DFT results

polar orthorhombic (Pca21) Hf0.5Zr0.5O2 with Y on 6.25% of the cation sites and compensating vacancies on 1.56% of the O sites, (111) film at -3% biaxial strain, one quasi-random Hf15Zr15Y2O63 cell, uniform polarization reversal with the polar and spacer layers swapping roles
functional: r2SCAN+rVV10
VTS per cation: 33.10 Å³
computed VBM–CBM gap (at the transition state): 4.01 eV

Ca-Zr co-doped wurtzite GaN with 12.5% Ca and 12.5% Zr on the cation sites, stress-free, one quasi-random Ga36Ca6Zr6N48 cell, uniform polarization reversal through the layered hexagonal structure
functional: r2SCAN+rVV10
VTS per cation: 24.17 Å³
c/a ratio at the saddle point: 1.362
computed VBM–CBM gap (at the transition state): 1.53 eV

polar orthorhombic (Pca21) ZrO2 with Zn on 6.25% of the cation sites and compensating vacancies on 3.12% of the O sites, stress-free, one quasi-random Zr30Zn2O62 cell, lowest unconstrained path found for polarization reversal in 32 formula units
functional: r2SCAN+rVV10
VTS per cation: 33.79 Å³
computed VBM–CBM gap (at the transition state): 4.09 eV

wurtzite AlN with 8.33% Sc on the cation sublattice, (0001) film at 0% biaxial strain, one quasi-random Al44Sc4N48 cell
functional: r2SCAN+rVV10
volume/cation: 21.31 Å³
unit-cell c/a ratio: 1.587
⟨u⟩: 0.3842
σin-plane, mean (+ tensile, − compressive): -0.1 GPa

tetragonal (P42/nmc) Hf0.5Zr0.5O2 with Sc on 6.25% of the cation sites and compensating vacancies on 1.56% of the O sites, clamped to the polar phase's (111) plane at -2% biaxial strain, in its own lowest orientation, one quasi-random Hf15Zr15Sc2O63 cell
functional: r2SCAN+rVV10
remark: the tetragonal cell is distorted, and is tetragonal only on average
volume/cation: 33.32 Å³
σin-plane, mean (+ tensile, − compressive): -1.6 GPa

Pca21-phase ZrO2 with calcium on 3.12% of its cation sites, 1.56% of its O sites vacant to compensate and a further 1.56% vacant without compensation, stress-free, one quasi-random Zr31CaO62 cell, uniform polarization reversal with the polar and spacer layers swapping roles
functional: r2SCAN+rVV10
VTS per cation: 34.03 Å³
computed VBM–CBM gap (at the transition state): 1.48 eV

Pca2₁ ZrO2 with 6.25% Ce on the cation sites, (111) film at -3% biaxial strain, one quasi-random Zr30Ce2O64 cell, lowest unconstrained path found for polarization reversal in 32 formula units
functional: r2SCAN+rVV10
VTS per cation: 33.61 Å³
computed VBM–CBM gap (at the transition state): 2.46 eV

polar o-HfO2 co-doped on the cation sublattice with La (12.5%) and Nb (12.5%), stress-free, one quasi-random Hf24La4Nb4O64 cell, uniform polarization reversal with the polar and spacer layers swapping roles
functional: r2SCAN+rVV10
VTS per cation: 34.98 Å³
computed VBM–CBM gap (at the transition state): 3.56 eV

orthorhombic Pca2_1 ZrO2 with La and Ga on 3.12% and 3.12% of the cation sites and compensating V_O on 1.56% of the O sites, stress-free, one quasi-random Zr30LaGaO63 cell, uniform polarization reversal with oxygen crossing the cation planes, through Pbcm
functional: r2SCAN+rVV10
VTS per cation: 33.28 Å³
computed VBM–CBM gap (at the transition state): 3.96 eV

ZB Al0.67Sc0.33N:Ca,O (8.33% of cations replaced by Ca, 8.33% of anions by O), stress-free, one quasi-random Al28Sc16Ca4N44O4 cell
functional: r2SCAN+rVV10
volume/cation: 24.20 Å³

w-Ga0.75Sc0.25N with 12.5% O on the anion sublattice and 4.17% compensating vacancies on the cation sublattice, stress-free, one quasi-random Ga34Sc12N42O6 cell, lowest unconstrained path found for polarization reversal in 48 formula units
functional: r2SCAN+rVV10
VTS per cation: 24.57 Å³
c/a ratio at the saddle point: 1.597
computed VBM–CBM gap (at the transition state): 2.56 eV

polar o-ZrO2 co-doped on the cation sublattice with Y (6.25%) and Ta (6.25%), (001) film at -2% biaxial strain, one quasi-random Zr28Y2Ta2O64 cell, uniform polarization reversal with oxygen crossing the cation planes, through Pbcm
functional: r2SCAN+rVV10
VTS per cation: 32.81 Å³
computed VBM–CBM gap (at the transition state): 4.09 eV

wurtzite Ga0.75Sc0.25N with 12.5% Lu on the cation sublattice, stress-free, one quasi-random Ga30Sc12Lu6N48 cell, uniform polarization reversal through the layered hexagonal structure
functional: r2SCAN+rVV10
VTS per cation: 24.19 Å³
c/a ratio at the saddle point: 1.319
computed VBM–CBM gap (at the transition state): 1.82 eV

Hf0.5Zr0.5O2:Gd (12.5 cat%) in the monoclinic P21/c phase with compensating V_O on 3.12% of sites, clamped to the polar phase's (111) plane at +2% biaxial strain, in its own lowest orientation, one quasi-random Hf14Zr14Gd4O62 cell
functional: r2SCAN+rVV10
volume/cation: 34.54 Å³
σin-plane, mean (+ tensile, − compressive): -1.9 GPa

wurtzite-structure ZnO with an overall cation-site Mg fraction of 50% and the dopants filling adjacent cation layers along c in turn, stress-free, Zn24Mg24O48 cell
functional: r2SCAN+rVV10
volume/cation: 23.44 Å³
unit-cell c/a ratio: 1.574
⟨u⟩: 0.3865

B4 Zn0.67Mg0.33O with 2.08% Se occupancy of the anion site, stress-free, one quasi-random Zn32Mg16O47Se cell
functional: r2SCAN+rVV10
volume/cation: 23.75 Å³
unit-cell c/a ratio: 1.591
⟨u⟩: 0.3833

wurtzite GaN with Sc on 16.7% of the cation sites, (0001) film at -3% biaxial strain, one quasi-random Ga40Sc8N48 cell, uniform polarization reversal through the layered hexagonal structure
functional: r2SCAN+rVV10
VTS per cation: 24.33 Å³
c/a ratio at the saddle point: 1.818
computed VBM–CBM gap (at the transition state): 1.89 eV

polar orthorhombic (Pca21) ZrO2 with La on 3.12% of the cation sites and F on 1.56% of the anion sites, stress-free, one quasi-random Zr31LaO63F cell
functional: r2SCAN+rVV10
volume/cation: 34.31 Å³
mean polar shift of the anions from ideal fluorite positions: 0.284 Å

wurtzite Al0.67Sc0.33N with 8.33% Ga on the cation sublattice, stress-free, one quasi-random Al28Sc16Ga4N48 cell
functional: r2SCAN+rVV10
volume/cation: 23.19 Å³
unit-cell c/a ratio: 1.537
⟨u⟩: 0.3938

Pca21-phase HfO2 with calcium on 3.12% of its cation sites, 1.56% of its O sites vacant to compensate and a further 1.56% vacant without compensation, stress-free, one quasi-random Hf31CaO62 cell, lowest unconstrained path found for polarization reversal in 32 formula units
functional: r2SCAN+rVV10
VTS per cation: 32.93 Å³
computed VBM–CBM gap (at the transition state): 1.85 eV

tetragonal (P42/nmc) ZrO2 with Sn on 3.12% of the cation sites and uncompensated vacancies on 3.12% of the O sites, stress-free, one quasi-random Zr31SnO62 cell
functional: r2SCAN+rVV10
volume/cation: 33.63 Å³

polar orthorhombic (Pca21) HfO2 with Sr on 3.12% of the cation sites and compensating vacancies on 1.56% of the O sites, (001) film at +1% biaxial strain, one quasi-random Hf31SrO63 cell, uniform polarization reversal with oxygen crossing the cation planes, through Pbcm
functional: r2SCAN+rVV10
VTS per cation: 32.90 Å³
computed VBM–CBM gap (at the transition state): 3.72 eV

wurtzite AlN with Si on 6.25% of the cation sites and compensating vacancies on 2.08% of the cation sites, stress-free, one quasi-random Al44Si3N48 cell
functional: r2SCAN+rVV10
volume/cation: 20.59 Å³
unit-cell c/a ratio: 1.604
⟨u⟩: 0.3816

polar orthorhombic (Pca21) ZrO2 with Sc on 18.8% of the cation sites and compensating vacancies on 4.69% of the O sites, stress-free, one quasi-random Zr26Sc6O61 cell, uniform polarization reversal through the tetragonal structure
functional: r2SCAN+rVV10
remark: a more distorted form of the stress-free polar phase is lower
VTS per cation: 33.49 Å³
computed VBM–CBM gap (at the transition state): 3.76 eV

(La, Ge)-codoped Hf0.5Zr0.5O2 in the antipolar Pbca structure (6.25% and 3.12% cation substitution, respectively, with compensating vacancies at 1.56% of O sites), stress-free, one quasi-random Zr15Hf14La2GeO63 cell
functional: r2SCAN+rVV10
volume/cation: 33.73 Å³

tetragonal (P42/nmc) Hf0.5Zr0.5O2 doped with Si on 3.12% of the cation sites, plus uncompensated vacancies on 3.12% of the O sites, stress-free, one quasi-random Zr16Hf15SiO62 cell
functional: r2SCAN+rVV10
volume/cation: 32.99 Å³

wurtzite AlN with La on 16.7% of the cation sites, with the dopants filling whole columns along c, stress-free, Al40La8N48 cell, lowest unconstrained path found for polarization reversal in 48 formula units
functional: r2SCAN+rVV10
VTS per cation: 24.11 Å³
c/a ratio at the saddle point: 1.618
computed VBM–CBM gap (at the transition state): 2.72 eV

HfO2:Er (6.25 cat%) in the monoclinic P21/c phase with compensating V_O on 1.56% of sites, clamped to the polar phase's (001) plane at 0% biaxial strain, in its own lowest orientation, one quasi-random Hf30Er2O63 cell
functional: r2SCAN+rVV10
volume/cation: 34.41 Å³
σin-plane, mean (+ tensile, − compressive): -1.1 GPa

B1-phase GaN with Zn occupying 25% and Ti occupying 25% of cation sites, stress-free, one quasi-random Ga24Zn12Ti12N48 cell
functional: r2SCAN+rVV10
volume/cation: 19.21 Å³

Ce-doped t-ZrO2 (P42/nmc) at 12.5% of cation sites, with dopants filling successive neighbouring cation planes perpendicular to the polar-phase b axis, stress-free, Zr28Ce4O64 cell
functional: r2SCAN+rVV10
volume/cation: 34.42 Å³

Mg-doped layered hexagonal ZnO (66.7% of cation sites, layers held flat), stress-free, one quasi-random Mg32Zn16O48 cell
functional: r2SCAN+rVV10
volume/cation: 22.03 Å³
unit-cell c/a ratio: 1.225

Li-Ta co-doped wurtzite AlN with 4.17% Li and 4.17% Ta on the cation sites, stress-free, one quasi-random Al44Li2Ta2N48 cell
functional: r2SCAN+rVV10
volume/cation: 21.08 Å³
unit-cell c/a ratio: 1.590
⟨u⟩: 0.3836